Simulation summary

r2SCAN shifted to the HSE06 gap predicts that orthorhombic CsTlPuO₄ (cesium thallium plutonium oxide) (Imma) has a refractive index at long wavelengths of 2.11, an electronic permittivity of 4.47, a refractive index at 589 nm of 2.40, a birefringence at long wavelengths of 0.421, a birefringence at 589 nm of 0.987 and an onset of direct absorption at 1 per μm of 2.46 eV. r2SCAN shifted to the HSE06 gap gives cubic K₁₀SrSi₁₂ (potassium strontium silicide) (I-43m) a refractive index at long wavelengths of 2.98, an electronic permittivity of 8.89, a refractive index at 589 nm of 4.00, an onset of direct absorption at 1 per μm of 1.79 eV, a computed onset above band gap of 0.12 eV and an onset of direct absorption at 10 per μm of 1.97 eV. r2SCAN shifted to the HSE06 gap gives monoclinic Cs₂NbF₆ (cesium niobium fluoride) (C2/m) a refractive index at long wavelengths of 1.54, an electronic permittivity of 2.38, a refractive index at 589 nm of 1.56, a birefringence at long wavelengths of 0.024, a birefringence at 589 nm of 0.029 and an onset of direct absorption at 1 per μm of 2.38 eV. r2SCAN+rVV10 shifted to the HSE06 gap gives orthorhombic Tl₂CdInCl₅ (thallium cadmium indium chloride) (Immm) a refractive index at long wavelengths of 1.99, an electronic permittivity of 3.96, a refractive index at 589 nm of 2.06, a birefringence at long wavelengths of 0.046, a birefringence at 589 nm of 0.051 and a Abbe number of 20. r2SCAN shifted to the HSE06 gap predicts that monoclinic SmPuN₂Br (P2₁/m) has a refractive index at long wavelengths of 2.57, an electronic permittivity of 6.60, a refractive index at 589 nm of 2.55, a birefringence at long wavelengths of 0.590, a birefringence at 589 nm of 0.521 and an onset of direct absorption at 1 per μm of 1.81 eV. r2SCAN shifted to the HSE06 gap predicts that trigonal K₃Zn₂PdF₉ (potassium zinc palladium fluoride) (P-3m1) has a refractive index at long wavelengths of 1.54, an electronic permittivity of 2.38, a refractive index at 589 nm of 1.56, a birefringence at long wavelengths of 0.013, a birefringence at 589 nm of 0.020 and a Abbe number of 35. r2SCAN+U shifted to the HSE06 gap gives monoclinic ZnNiTe₃O₈ (C2) a refractive index at long wavelengths of 2.04, an electronic permittivity of 4.16, a refractive index at 589 nm of 2.10, a birefringence at long wavelengths of 0.132, a birefringence at 589 nm of 0.149 and a Abbe number of 26. r2SCAN+rVV10 shifted to the HSE06 gap predicts that triclinic Li₂C₆H₄O₈S₂·2H₂O (P-1) has a refractive index at long wavelengths of 1.70, an electronic permittivity of 2.88, a refractive index at 589 nm of 1.73, a birefringence at long wavelengths of 0.244, a birefringence at 589 nm of 0.277 and a Abbe number of 25. r2SCAN+rVV10 shifted to the HSE06 gap predicts that Cs2AgYCl6 (Fm-3m) has a refractive index at long wavelengths of 1.74, an electronic permittivity of 3.02, a refractive index at 589 nm of 1.76, a Abbe number of 42, an onset of direct absorption at 1 per μm of 5.71 eV and a computed onset above band gap of 0.30 eV. r2SCAN+U shifted to the HSE06 gap gives monoclinic NiZr₄(PO₄)₆ (Pc) a refractive index at long wavelengths of 1.68, an electronic permittivity of 2.81, a refractive index at 589 nm of 1.70, a birefringence at long wavelengths of 0.011, a birefringence at 589 nm of 0.011 and a Abbe number of 47. r2SCAN+U+rVV10 shifted to the HSE06 gap gives KMnInBr4 (P21/m) a refractive index at long wavelengths of 1.92, an electronic permittivity of 3.69, a refractive index at 589 nm of 1.99, a birefringence at long wavelengths of 0.061, a birefringence at 589 nm of 0.071 and a Abbe number of 18. r2SCAN+rVV10 shifted to the HSE06 gap predicts that rhombohedral Tl₄Ce₃NpS₈ (thallium cerium neptunium sulfide) (R-3m) has a refractive index at long wavelengths of 2.44, an electronic permittivity of 5.97, a refractive index at 589 nm of 2.59, a birefringence at long wavelengths of 0.043, a birefringence at 589 nm of 0.080 and an onset of direct absorption at 1 per μm of 2.44 eV. r2SCAN+rVV10 shifted to the HSE06 gap predicts that monoclinic C₄H₂OS₄ (P2₁/c) has a refractive index at long wavelengths of 2.07, an electronic permittivity of 4.28, a refractive index at 589 nm of 2.15, a birefringence at long wavelengths of 0.420, a birefringence at 589 nm of 0.489 and a Abbe number of 15. r2SCAN shifted to the HSE06 gap predicts that Y2Ag2SeS3 (Cm) has a refractive index at long wavelengths of 2.61, an electronic permittivity of 6.83, a refractive index at 589 nm of 2.84, a birefringence at long wavelengths of 0.096, a birefringence at 589 nm of 0.089 and an onset of direct absorption at 1 per μm of 2.62 eV. r2SCAN shifted to the HSE06 gap gives AgCu3Cl4 (I-42m) a refractive index at long wavelengths of 1.98, an electronic permittivity of 3.93, a refractive index at 589 nm of 2.13, a birefringence at long wavelengths of 0.011, a birefringence at 589 nm of 0.008 and an onset of direct absorption at 1 per μm of 2.21 eV. r2SCAN+rVV10 shifted to the HSE06 gap predicts that triclinic Na₃Bi₂MnSe₆ (sodium bismuth manganese selenide) (P-1) has a refractive index at long wavelengths of 3.46, an electronic permittivity of 12.0, a refractive index at 589 nm of 3.34, a birefringence at long wavelengths of 0.520, a birefringence at 589 nm of 0.716 and an onset of direct absorption at 1 per μm of 0.56 eV. r2SCAN shifted to the HSE06 gap gives orthorhombic PaON (Pnma) a refractive index at long wavelengths of 2.68, an electronic permittivity of 7.18, a refractive index at 589 nm of 2.83, a birefringence at long wavelengths of 0.042, a birefringence at 589 nm of 0.051 and a Abbe number of 14. r2SCAN shifted to the HSE06 gap gives rhombohedral Li₃Mg₅GeSb₃ (R3m) a refractive index at long wavelengths of 3.08, an electronic permittivity of 9.49, a refractive index at 589 nm of 3.79, a birefringence at long wavelengths of 0.061, a birefringence at 589 nm of 0.242 and an onset of direct absorption at 1 per μm of 1.74 eV. r2SCAN+rVV10 shifted to the HSE06 gap predicts that CuIn3Se5 (P1) has a refractive index at long wavelengths of 2.80, an electronic permittivity of 7.84, a refractive index at 589 nm of 3.07, a birefringence at long wavelengths of 0.066, a birefringence at 589 nm of 0.145 and an onset of direct absorption at 1 per μm of 1.25 eV. r2SCAN+rVV10 shifted to the HSE06 gap gives tetragonal Cd₂GeSiAs₄ (I-4) a refractive index at long wavelengths of 3.42, an electronic permittivity of 11.7, a refractive index at 589 nm of 4.38, a birefringence at long wavelengths of 0.020, a birefringence at 589 nm of 0.152 and an onset of direct absorption at 1 per μm of 1.25 eV. r2SCAN shifted to the HSE06 gap predicts that rhombohedral Li₄Sn₃O₈ (lithium tin oxide) (R-3m) has a refractive index at long wavelengths of 1.79, an electronic permittivity of 3.20, a refractive index at 589 nm of 1.82, a birefringence at long wavelengths of 0.067, a birefringence at 589 nm of 0.071 and a Abbe number of 42. r2SCAN shifted to the HSE06 gap gives antipovite (Cu₅O₂(PO₄)₂) a refractive index at long wavelengths of 1.93, an electronic permittivity of 3.74, a refractive index at 589 nm of 2.01, a birefringence at long wavelengths of 0.199, a birefringence at 589 nm of 0.232 and a Abbe number of 15. r2SCAN shifted to the HSE06 gap predicts that Dion–Jacobson layered perovskite CsLaNb₂O₇ has a refractive index at long wavelengths of 2.04, an electronic permittivity of 4.15, a refractive index at 589 nm of 2.09, a birefringence at long wavelengths of 0.045, a birefringence at 589 nm of 0.039 and a Abbe number of 30. r2SCAN shifted to the HSE06 gap predicts that orthorhombic Ba₂CdF₆ (barium cadmium fluoride) (Immm) has a refractive index at long wavelengths of 1.54, an electronic permittivity of 2.36, a refractive index at 589 nm of 1.55, a birefringence at long wavelengths of 0.003, a birefringence at 589 nm of 0.003 and a Abbe number of 80.